First-principles data

Crystal & Space group & System & Theory & Result & observed \\
\hline
2H-CuO$_{2}$Y & P6$_{3}$/mmc & - & HSE06 & theoretical band gap E$_{g}$ 3.95 eV & CuO2Y (phase not stated): optical gap 3.5 eV \\
C49 TiSi2 & Cmcm & (111) surface & r2SCAN & surface energy γ 1.68 J/m^2 & - \\
F$_{6}$IrLi$_{2}$ & P$\bar{3}$1m & - & HSE06 & theoretical direct band gap 2.21 eV & - \\
SrZnAsF & P4/nmm & wavelength: 700 & HSE06 with independent particles, at long wavelengths & HSE06 independent-particle refractive index in the long-wavelength limit 2.62; Δn(ω→0) (IPA on HSE06 bands) 0.248 & - \\
BaCdS$_{2}$ & Pnma & - & r²SCANh & theoretical band gap E$_{g}$ 2.87 eV & - \\
O$_{4}$Rb$_{2}$W & C2/m & - & r2SCAN & ρ$_{calc}$ 4.86 g/cc; energy above the lowest-energy combination of other phases -122 meV per atom; crystal binding energy relative to isolated atoms 5.34 eV per atom & - \\
BeGeLi$_{2}$S$_{4}$ & I$\bar{4}$2m & - & AFQMC on cohesion (with the RPA's size correction) & cohesive energy from auxiliary-field quantum Monte Carlo 3.953 eV per atom; correlation share of E$_{coh}$ 34 % & - \\
Al$_{3}$BaSi & I4mm & - & r2SCAN & ρ$_{calc}$ 3.64 g/cc; energy above the lowest-energy combination of other phases 48 meV per atom; crystal binding energy relative to isolated atoms 3.77 eV per atom; density of states at the Fermi energy 0.31 per eV per atom & - \\